Calculated properties

1. ZnMg₂P₂ (P3m1): r²SCAN calculated Kane energy at the minimum direct band gap 1.97 eV
2. Dy3CuSiSe7 (P63): r2SCAN+rVV10 density 6.95 g/cm^3, formation energy with respect to competing phases -28 meV atom⁻¹; vs expt.: density = 6.689 g/cm³ (hexagonal, calculated from X-ray cell)